Simulation summary

Compound  Symmetry  System  measured  Method  Remark  Work function [eV]
Cu4PdZn5  -  film with its surfaces parallel to the (110) planes, ~8 Å thick, outermost Zn replaced by Mg  -  SG4  -  3.9
Hf2Mo3N6Zr(10-10) surface  No. 189  film thickness 13.2 Å  -  GGA-PBEsol  -  4.1
TaCu5  P4/mmm  (110) surface, 3.8 Å film  -  GGA-PBEsol  -  4.5
bct Sn  I4/mmm  (101) surface, 7.7 Å film  Sn (hexagonal): work function 4.38 eV (photoelectric effect)  r2SCAN+SOC  -  3.9
Mn8N  -  (111) film, about 8 Å thick, with Ni for the outermost Mn  -  GGA-PBEsol  -  5.2
Al3CoLa3Si2  -  film with its surfaces parallel to the (10-10) planes, ca. 12 Å thick, in the ordered crystal's own setting  -  r²SCAN  -  2.6
BrCa2FeO3  No. 129  two-dimensional crystal, 2-layer  -  r2SCAN+D3(BJ)  not the ground state  4.8
MgNi4P2(11-20) surface  No. 166  film thickness 9.4 Å  -  HSE  -  4.7
Hf2GaN  R3m  (11-20) surface, 9.5 Å film  -  r2SCAN+D3(BJ)-ATM  -  3.4
AlCr2Fe(110) surface  No. 216  film thickness 4.0 Å  -  optB86b-vdW  doubtful  4.8
AgAl3(100) surface  No. 129  film thickness 5.7 Å  -  TM  -  4.1
Si4C  R-3m  (11-20) surface, 3.5 Å film  -  AM05  -  4.5
IrSb2  P21/c  (010) surface, 9.8 Å film  -  DFT-LDA  -  4.9
BiGa2Sn2(100) surface  No. 127  film thickness 8.6 Å  -  GGA-PBEsol  -  4.3
β-diuranium trinitride(0001) surface  -  film thickness 11.3 Å  -  MS1  -  3.8
Al3Ti2  -  film with its surfaces parallel to the (100) planes, ≈8-Å-thick layer, film plane {110} in the underlying cubic frame, outermost Al exchanged for Si  -  DFT-LDA  -  3.8
AuSn4  -  film with its surfaces parallel to the (001) planes, ~10 Å thick, outermost Sn replaced by In  -  GGA-PBEsol  -  3.9
Ni2P2Yb(100) surface  No. 139  film thickness 11.5 Å  -  HSE  -  4.0
Al4InPSb4(100) surface  No. 82  film thickness 4.8 Å  -  WC  -  4.7
AuLa2Ni2(100) surface  No. 65  film thickness 7.8 Å  -  GGA-PBEsol  -  3.3
Ru6SiV5(010) surface  No. 65  film thickness 12.7 Å  -  HSE  -  4.9
Hf2TaSe6  -  sheet  -  HSE  -  5.0
CuPt2Zn(100) surface  No. 139  film thickness 4.0 Å  -  HSE  -  5.1
Ru2Si  -  film with its surfaces parallel to the (010) planes, thickness t ≈ 8 Å  -  r²SCAN  -  4.8